Computed values

Formula; Symmetry; Method; Calculated VBM–CBM gap [eV]
monoclinic Cs3LuCl6; #14; HSE; 6.65
CsLuO2; P4/nmm; r2SCAN+rVV10; 3.43
triclinic Hf(AsO4)Cl; #2; HSE; 5.94
monoclinic LuHfNbO6; #7; HSE; 5.00